{"compound": "fluorite-type lead fluoride", "method": "rev-vdW-DF2", "νTO(Γ) [cm⁻¹]": 111, "expt.": "zone-centre TO phonon 102 cm⁻¹ (fluorite, infrared-active F1u mode)"}
{"compound": "palmierite-type barium orthovanadate", "method": "B3LYP", "remark": "the highest polar mode's", "νTO(Γ) [cm⁻¹]": 878}
{"compound": "neodymium gallate", "space_group": "Pnma, #62", "method": "DFT-PBEsol", "remark": "the highest polar mode's", "νTO(Γ) [cm⁻¹]": 578}
{"compound": "stibnite antimony trisulfide", "method": "DFT-HSE06", "remark": "the highest polar mode's", "νTO(Γ) [cm⁻¹]": 360}
{"compound": "hübnerite (manganese tungstate)", "method": "DFT (LDA)", "remark": "the highest polar mode's", "νTO(Γ) [cm⁻¹]": 768}
{"compound": "spinel cobalt(II,III) oxide", "method": "HSE06+D3", "remark": "D3 may have made this false; the highest polar mode's", "νTO(Γ) [cm⁻¹]": 703}
{"compound": "antifluorite magnesium silicide", "method": "optB88-vdW", "νTO(Γ) [cm⁻¹]": 270, "expt.": "zone-centre TO phonon 267 cm⁻¹ (fluorite, infrared-active F1u mode)"}
{"compound": "rock-salt LiBr", "space_group": "Fm-3m", "method": "rVV10", "νTO(Γ) [cm⁻¹]": 158, "expt.": "zone-centre TO phonon 170.9 cm⁻¹ (300 K)"}